DFT results

We ran DFT-PBEsol on the (1 1 0) surface of vanadium nickel germanide VNiGe (Pnma) (7.7 Å thick film) and found that its DOS within ~0.2 eV of E$_F$ is 0.991 states/eV per atom.
We ran TM on MgZnFe$_2$Pd$_{12}$ intermetallic (I4/mmm) and found that its DOS within ~0.4 eV of E$_F$ is 0.819 states/eV per atom, its electron spin polarization in an energy window around E$_F$ is -13.55 % and its max. atomic spin moment m$_s$ is 3.259 μB.
We ran DFT-HSE06 on a Bi$_{Sn}$ center (site 2 of 3) in La$_2$Pt$_3$AgSn$_4$ intermetallic (P$\bar{4}$m2) (substituted fraction x = 1/16) and found that its DOS within ~0.4 eV of E$_F$ is 0.366 states/eV per atom.
When O substituting for F (site 1 of 3) in SnF3 (C2/c) (1 in 36) is calculated with DFT-r2SCAN, the total magnetic moment per cell is 1.002 μB and the max. atomic spin moment m$_s$ is 0.400 μB.
We ran DFT-HSE06 on Sn$_8$Te$_5$S$_3$ (Cm) (remark: doubtful: it includes the strain energy of another functional's geometry) and found that its SnS–SnTe mixing energy (Pnma endmembers as reference) is 26.50 meV per atom.
We ran HISS on a (11-20) film of TaWC2 (about 7 Å thick, with Ti for the outermost Ta) and found that its DOS within ~0.2 eV of E$_F$ is 0.148 states/eV per atom, its electron spin polarization in an energy window around E$_F$ is -0.02 % and its max. atomic spin moment m$_s$ is 0.357 μB.
We ran HSE06+D3 on CdSn2I6 (C2/m) and found that its volume per atom is 41 Å³/atom.
We ran GAM on the scandium vanadium oxide ScVO$_3$ (Pnma) and found that its max. atomic spin moment m$_s$ is 1.889 μB.
We ran DFT-r2SCAN on NiRhAl4 (P4/mmm) and found that its bulk modulus is 128 GPa.
We ran r²SCAN+rVV10 on Cr$_4$AgZnTe$_5$Se$_3$ (Cm) and found that its total magnetic moment per atom is 0.8 Bohr magnetons per atom.
We ran DFT (LDA) on the zinc cadmium mercury sulfide ZnCdHgS$_3$ (Cc) and found that its electron effective mass is 0.07 m0.
We ran DFT (LDA) on CdHgZn3S5 (Pm) (remark: doubtful: it includes the strain energy of another functional's geometry) and found that its ΔH$_f$ is -0.7 eV/atom.